Computed values

## Ni8Al2P (Immm)
GGA-PBEsol results
formation energy from the elements: -0.45 eV per atom

## Ba2LiAg3In4 (P-4m2)
PET-OMat-S (machine-learned potential) results
formation energy from the elements: -0.30 eV per atom